Calculations on an O atom (neighbours Zn at 1.89 Å (which has 4 O), In at 2.08 Å (6 O), In at 2.10 Å (5 O); 2.71 Å from the defect) at an O vacancy with one H 2.1 Å away (charge 0; as H on metal; the missing O was bonded to 2 In and 1 Zn; the metals nearest to the vacant site are In at 2.1 Å, In at 2.1 Å, Zn at 2.4 Å, Zn at 3.6 Å and Zn at 3.6 Å) in a-InGaZnO4 at a low density of 5.53 g/cm³ with LAK on r2SCAN geometries (remark: not checked against measurements; a learned potential made the glass; the structure isn't a minimum in HSE06; it may ionize in a larger cell; this form is never the stable one in HSE06) yield an isotropic ¹⁷O hyperfine coupling of -37.8 MHz, a principal ¹⁷O hyperfine value (smallest in size) of -30.9 MHz, a principal ¹⁷O hyperfine value (middle in size) of -31.4 MHz and a principal ¹⁷O hyperfine value (largest in size) of -51.1 MHz.
Calculations on an O atom (neighbours Ga at 1.89 Å (which has 4 O), Zn at 2.00 Å (4 O), In at 2.10 Å (5 O), Ga at 2.20 Å (3 O); 3.98 Å from the defect) at an O vacancy holding one H (charge 0; as H on metal; the missing O was bonded to 1 In, 1 Ga and 1 Zn; nearest metals In at 2.0 Å, Zn at 2.2 Å, Ga at 2.4 Å, Zn at 3.1 Å and Zn at 3.2 Å) in a-InGaZnO (In:Ga:Zn = 1:1:2) with LAK on r2SCAN geometries (remark: not checked against measurements; a learned potential made the glass; it may ionize in a larger cell; this form is never the stable one in HSE06) yield an isotropic ¹⁷O hyperfine coupling of -62.6 MHz, a principal ¹⁷O hyperfine value (smallest in size) of -55.4 MHz, a principal ¹⁷O hyperfine value (middle in size) of -55.5 MHz and a principal ¹⁷O hyperfine value (largest in size) of -76.7 MHz.
Calculations on an O atom (neighbours Ga at 1.86 Å (which has 4 O), Ga at 1.95 Å (5 O), Ga at 2.15 Å (5 O); 2.62 Å from the defect) at an O vacancy with one H 3.0 Å away (charge 0; as H on metal; the missing O was bonded to 3 Ga; the metals nearest to the vacant site are Ga at 1.2 Å, Ga at 1.8 Å, Ga at 2.5 Å, Ga at 3.1 Å and Ga at 3.2 Å) in amorphous Ga2O3 with r2SCAN (remark: not checked against measurements; a learned potential made the glass; this form is never the stable one in HSE06) yield an isotropic ¹⁷O hyperfine coupling of -48.1 MHz, a principal ¹⁷O hyperfine value (smallest in size) of -33.3 MHz, a principal ¹⁷O hyperfine value (middle in size) of -33.7 MHz and a principal ¹⁷O hyperfine value (largest in size) of -77.4 MHz.
Calculations on an O atom (neighbours Ga at 1.81 Å (which has 4 O), Zn at 1.93 Å (3 O), Zn at 1.96 Å (4 O); 2.93 Å from the defect) at an O vacancy (charge +1; the missing O was bonded to 1 Ga and 3 Zn; nearest metals Ga at 1.7 Å, Zn at 2.0 Å, Zn at 2.6 Å, Zn at 2.8 Å and Ga at 3.2 Å) in Ga-Zn-O in the amorphous phase (Ga:Zn at. ratio 1:5) with r2SCAN (remark: not checked against measurements; a learned potential made the glass; this form is never the stable one in HSE06) yield an isotropic ¹⁷O hyperfine coupling of -22.2 MHz, a principal ¹⁷O hyperfine value (smallest in size) of -14.1 MHz, a principal ¹⁷O hyperfine value (middle in size) of -14.1 MHz and a principal ¹⁷O hyperfine value (largest in size) of -38.3 MHz.